S at the O position (S_O) in tetragonal lead titanate (at the 1b Wyckoff position with 1 Ti nearest neighbours, average distance 1.76 Å) was studied in r2SCAN with HSE06 band edges (remark: an unsure finite-size correction), where its zero-phonon energy for electron capture at a centre of charge +6 equals 2.30 eV, its lattice reorganization energy λ (e⁻ capture, initial q = +6) equals 0.71 eV, its mean energy of the phonons coupled to electron capture by a center of charge +6 equals 57 meV, its classical NMP barrier (e⁻ capture, initial charge state +6) equals 0.89 eV and its photoluminescence linewidth at 300 K for recombination of a conduction-band electron with the defect in charge state +6 equals 0.53 eV. Within PBEsol, rutile TiO2 with 4 La for Ti and 2 O vacancies in 8 formula units (lowest arrangement found, stress-free, space group Cc, the ideal rutile cell's axes a ≤ b, single domain at 0 K and fixed strain) (remark: the same calculation in r2SCAN+rVV10 missed its lab check; the rutile cell is probably only metastable; the rutile cell is partly reconstructed; undoped rutile TiO2 comes out much too soft) is found to have a c-axis relative permittivity between −1 and +1 MV/cm of 25.3, a field-induced polarization at 1 MV/cm along c (stiffer field polarity) of 2.14 μC cm⁻², a stored energy per unit volume at 1 MV/cm applied along c in the stiffer sense of 1.07 J/cm³, a P_ind (1 MV/cm, c axis, softer polarity) of 2.16 μC cm⁻² and a Wst at 1 MV/cm (field along the softer of ±c) of 1.08 J/cm³. Within rev-vdW-DF2, the reaction Mo(CH3)Cp2Cl* + H* → MoCp2Cl* + CH4* on Mo(110) (remark: this method missed its lab check; the barrier may be far too high, as the path may not begin at the reactant's lowest pose) is found to have a barrier height from the separately adsorbed reactants of 2.23 eV. Within LAK with a full core hole on r2SCAN geometries, an O atom (neighbours Ga at 1.80 Å (which has 4 O), Ga at 1.92 Å (5 O), In at 2.05 Å (6 O); 3.41 Å from the defect) at an O vacancy (charge +2; the missing O was bonded to 2 Ga and 1 Zn; nearest metals Ga at 2.3 Å, Zn at 2.6 Å, Ga at 3.0 Å, Ga at 3.4 Å and Zn at 3.4 Å) in amorphous-phase InGaZnO4 (smeared by 1 eV, energy axis anchored to the peak position measured for ZnO) (remark: such values missed their lab check; a learned potential made the glass) is found to have a photon energy at which the O K-edge absorption cross section first reaches 0.25 Mb of 532.34 eV, a center of gravity of the O K-edge absorption from 528 to 548 eV of 539.00 eV, an O K-edge NEXAFS peak position (1st of 2) of 534.7 eV and an energy of the 2nd of 2 peaks in the O K-edge XANES of 539.3 eV. A Ti atom (bonded to 6 N at 2.09 to 2.13 Å; 4.2 Å into the electrode from the electrode's outer plane) in a stack of TiN(001)/amorphous HfO2/TiN(001) was studied in LAK ΔSCF on r2SCAN geometries (remark: atoms' shifts narrowly missed their lab check; one small model of the interface; the stack has a lower, rebuilt form), where its Ti 2p3/2 BE (vs. EF, calibrated to one measured line) equals 455.04 eV and its Ti 2p BE shift vs. the electrode-interior average equals -0.01 eV. rutile-type TiO2 with 2 P on the Ti sublattice and 2 N on the O sublattice per 8-formula-unit cell (minimum-energy configuration among those tried, relaxed to σ = 0, SG C2, ideal rutile axes a ≤ b, one domain, 0 K, constant strain) was studied in LDA (remark: the same calculation in r2SCAN+rVV10 missed its lab check; the rutile cell is partly reconstructed; the cell is polar, so this may be a frozen ferroelectric's response; undoped rutile TiO2 comes out much too soft), where its minimum eigenvalue of the total (electronic + ionic) dielectric tensor equals 24.4, its middle eigenvalue of ε_static equals 27.2 and its largest eigenvalue of the static dielectric tensor equals 54.0. Hg at the Ga position (Hg_Ga) in wurtzite gallium nitride (P6_3mc) (-1 charge state, 1 × 10²⁰ defects per cm³, excluding phonon scattering by free carriers) was studied in PBEsol (partly with r2SCAN force constants) + T-matrix and Boltzmann transport (remark: the same calculation in r2SCAN missed its lab check on dopants that give free carriers; the defect's scattering is probably a little low; from a small supercell, whose images affect the defect strongly), where its mean inverse phonon lifetime at 1 THz from defect-induced force-constant changes alone equals 0.060 ns⁻¹, its mean inverse phonon lifetime at 1.5 THz from defect-induced force-constant changes alone equals 0.34 ns⁻¹, its mean inverse phonon lifetime at 2 THz from defect-induced force-constant changes alone equals 1.5 ns⁻¹, its mean inverse phonon lifetime at 3 THz from defect-induced force-constant changes alone equals 71 ns⁻¹, its mean inverse phonon lifetime at 4 THz from defect-induced force-constant changes alone equals 60 ns⁻¹ and its mean inverse phonon lifetime at 6 THz from defect-induced force-constant changes alone equals 46 ns⁻¹. the gas-phase reaction GaH2(NMe2) → GaH + HNMe2 was studied in PBE0-D3(BJ), where its imaginary frequency of the transition state (absolute value) equals 1374 cm-1, its transition-state Ga-H bond length (bond being broken) equals 1.631 Å, its transition-state Ga-N bond length (bond being broken) equals 2.011 Å and its N-H distance of the forming bond at the TS equals 1.548 Å. Within transition-state theory on HSE06-D3(BJ)//r2SCAN+rVV10, aniline adsorbed on hydroxylated w-ZnO(0001) with 5.6 bridging OH nm⁻² (simulation cell cross-section 1.08 nm²) (remark: not checked against measurements; includes a rearrangement of the surface; the polar slab has an unscreened field) is found to have an activation energy for molecular desorption from the Arrhenius equation at 250 °C of 1.59 eV, a log10 k_des (k_des in s⁻¹) for desorption of the intact molecule at 150 °C of -0.6, a log10 k_des (k_des in s⁻¹) for desorption of the intact molecule at 250 °C of 3.0, a log10 k_des (k_des in s⁻¹) for desorption of the intact molecule at 350 °C of 5.5 and a log10 k_des (k_des in s⁻¹) for desorption of the intact molecule at 450 °C of 7.2. polar orthorhombic (Pca21) HfO2 with Ca on 3.12% of the cation sites and compensating vacancies on 1.56% of the O sites (σ = 0, Hf31CaO63 SQS (one configuration), monodomain, direction 1 = longest axis, direction 3 = +P defined from the fluorite structure) was studied in r²SCAN (remark: not checked against measurements), where its elastic modulus C44 equals 92 GPa, its elastic modulus C55 equals 85 GPa and its elastic modulus C66 equals 124 GPa. the second intermediate in the aqueous cleavage of the Si-N bond of Si(NHSiH3)(OSiH3)(OH)-NHSiH3 (a cluster model of silicon oxynitride) by acid hydrolysis with H3O⁺ (3 further explicit waters, etchant at 1 mol/L, associative path; at this point: adduct) was studied in B3LYP-D4/C-PCM, where its silicon–nitrogen separation along the bond to the leaving group equals 2.046 Å. Within HSE06 on r2SCAN+rVV10 geometries, Ta in place of Al at the 180° domain wall on (10-10) in wurtzite AlN (the zigzag inversion boundary IDB*, charge +2, one defect per 93 Å² of wall) (remark: not checked against measurements; uncorrected for its images' field, which can attract the wall) is found to have an Eb to the domain wall (positive if attractive) of 0.114 eV and a defect energy offset between the two domains, magnitude of 0.000 eV. Within transition-state theory on optB88-vdW//r2SCAN+rVV10, the reaction HfCl4 → HfCl3* + Cl* at a full inhibitor layer of ethanethiol (bound by EtSH → C2H5S* + ½ H2; 6.1 per nm²) on bare (111) face of copper (in-plane cell area 1.48 nm², pressure of the gas 10 Pa) (remark: not checked against measurements; from a constrained structure, not a true saddle; includes a rearrangement of the surface; the inhibitors move aside, over an unknown barrier; with estimated vibrations) is found to have a log10 of the rate constant from the adsorbed state in s⁻¹ at 250 °C of 4.9. Within B2GP-PLYP-D3(BJ)//ωB97X-D3(BJ), gaseous HI (name: hydrogen iodide) is found to have an ionisation energy (vertical) of 10.20 eV. Al(C2H5)2Cp adsorbed on Al/Ir-terminated IrAl(110) was studied in detailed balance with unit sticking on rev-vdW-DF2 (remark: this method missed its lab check on binding energies), where its log10 of the thermal desorption rate constant k_des in s⁻¹ at 200 °C equals -13.3, its log10 of the thermal desorption rate constant k_des in s⁻¹ at 300 °C equals -7.2 and its log10 of the thermal desorption rate constant k_des in s⁻¹ at 400 °C equals -3.0. Within HSE06-D3(BJ)//r2SCAN+rVV10, trimethylaluminium adsorbed on a full inhibitor layer of aniline (bound by aniline + OH* → C6H6N* + H2O; 4.5 per nm²) on amorphous Al2O3 with 7.2 OH per 100 Å² of surface (simulation cell cross-section 1.11 nm²) (remark: not checked against measurements; one patch of a glass that a learned potential made; the slab has a lower form) is found to have an E_ads of the molecule (negative = bound) of -0.51 eV.